Sc$_{2}$AlN$_{3}$ in Immm, under biaxial strain of +1% in the (001) plane; PET-OMat-S (machine-learned potential); volume 10.8 Å³ per atom
Zr$_{4}$Co$_{2}$In$_{5}$ in P2/m, (001) biaxial strain, ε$_{∥}$ = +3%, ε$_{⊥}$ = 0; DFT (PBE); computed band gap 0.00 eV
Re$_{4}$S$_{4}$Se$_{3}$Te in P3m1; PBE+D3(BJ); net magnetic moment 0.07 μB per atom
CuGe$_{2}$SnO$_{5}$ in P3m1, under biaxial strain of +0.5% in the (0001) plane; DFT-LDA; net magnetic moment 0.03 μB per atom
Ce$_{2}$NiSi$_{3}$ in P-6m2; DFT (PBEsol) (remark: doubtful); density of states within about 0.2 eV of the Fermi level 1.033 states/eV per atom
ordered Cd$_{0.5}$Zn$_{0.5}$Te in P-4m2, under biaxial strain of -2% in the (001) plane; PW91; volume 31.8 Å³ per atom
Sc2InGaS6 in Cm; SevenNet-l3i5 (machine-learned potential) (remark: without LO-TO splitting); highest zone-center phonon frequency 386 cm⁻¹
Ga$_{6}$N$_{5}$P in P3m1; PET-OMAD-S (machine-learned potential); lowest optical phonon at the zone centre (negative if imaginary) 61.31 cm⁻¹
NbSe2, sheet, +0.5% uniaxial strain in its plane, at right angles to a shortest lattice vector; DFT (PBE); work function 5.54 eV
rock-salt TiN in Fm-3m; DFT (r2SCAN); density of states within about 0.2 eV of the Fermi level 0.413 states/eV per atom; mean Fermi velocity 7.210 10⁵ m/s; shear modulus (Hill average) 203.5 GPa; Young's modulus (Hill average) 498.0 GPa; elastic constant C11 624.7 GPa; elastic constant C12 138.0 GPa [measured: shear modulus = 192 GPa (cubic), Young's modulus = 440 GPa, C11 = 625 GPa (cubic), C12 = 165 GPa (cubic)]
Ga2TeS in Fmmm, at 4 GPa; PET-OMat-S (machine-learned potential); volume 22.9 Å³ per atom
MgCdHg$_{3}$Se$_{5}$ in Imm2; DFT (PBEsol); bulk modulus 50 GPa